{"compound": "Hf7 Mg16 O32 Zr1", "space_group": "C2/m, monoclinic", "method": "DFT (r2SCAN)", "elastic shear modulus [GPa]": 65, "Young's modulus E [GPa]": 168}
{"compound": "Ta3 W4", "space_group": "I4/mmm, tetragonal", "method": "DFT (r2SCAN)", "elastic shear modulus [GPa]": 113, "Young's modulus E [GPa]": 297}
{"compound": "Ca3Al2O6", "space_group": "R3", "method": "r2SCAN+rVV10", "elastic shear modulus [GPa]": 48, "Young's modulus E [GPa]": 123, "expt.": "Ca3Al2O6 (Pa-3): Young's modulus 145 GPa"}
{"compound": "N2 O1 Zr6", "space_group": "P-31m, trigonal", "method": "r2SCAN+rVV10", "elastic shear modulus [GPa]": 95, "Young's modulus E [GPa]": 241}
{"compound": "As1 Cu1 Ge1 Se1", "space_group": "Pmn2_1, orthorhombic", "method": "DFT (r2SCAN)", "elastic shear modulus [GPa]": 34, "Young's modulus E [GPa]": 87}
{"compound": "N4 Nb1 Ti4", "space_group": "I4/m, tetragonal", "method": "DFT (r2SCAN)", "elastic shear modulus [GPa]": 155, "Young's modulus E [GPa]": 389}
{"compound": "Na1 O9 V4", "space_group": "Pc, monoclinic", "method": "r2SCAN+U", "elastic shear modulus [GPa]": 39, "Young's modulus E [GPa]": 94}
{"compound": "half-Heusler ZrNiSn", "space_group": "F-43m, cubic", "method": "r2SCAN+rVV10", "elastic shear modulus [GPa]": 83, "Young's modulus E [GPa]": 207, "expt.": "shear modulus 75.1 GPa (half-Heusler, isotropic polycrystal, printed as c44, RUS), Young's modulus 187.7 GPa (half-Heusler, polycrystal, hot-pressed, RUS)"}
{"compound": "Co2V2O7", "space_group": "P21/c", "method": "r2SCAN+U", "elastic shear modulus [GPa]": 51, "Young's modulus E [GPa]": 132}
{"compound": "As1 Ti1 Zr1", "space_group": "I4/mmm, tetragonal", "method": "DFT (r2SCAN)", "elastic shear modulus [GPa]": 77, "Young's modulus E [GPa]": 197}
{"compound": "Li2BrCl", "space_group": "P3m1", "method": "DFT (r2SCAN)", "elastic shear modulus [GPa]": 8, "Young's modulus E [GPa]": 22}
{"compound": "Ca3 Ga1 Zn2", "space_group": "C2/c, monoclinic", "method": "DFT (r2SCAN)", "elastic shear modulus [GPa]": 19, "Young's modulus E [GPa]": 48}
{"compound": "Ca1 Ir2 Si1", "space_group": "I4_1/amd, tetragonal", "method": "DFT (r2SCAN)", "elastic shear modulus [GPa]": 64, "Young's modulus E [GPa]": 169}
{"compound": "Al8 F48 Sc7 Ta1", "space_group": "P-1, triclinic", "method": "DFT (r2SCAN)", "elastic shear modulus [GPa]": 29, "Young's modulus E [GPa]": 62}
{"compound": "Ag1 Rb1 S3 Zr1", "space_group": "Cmcm, orthorhombic", "method": "DFT (r2SCAN)", "elastic shear modulus [GPa]": 24, "Young's modulus E [GPa]": 60}
{"compound": "Sc10Ge3Sb3", "space_group": "Amm2", "method": "r2SCAN+rVV10", "elastic shear modulus [GPa]": 61, "Young's modulus E [GPa]": 148}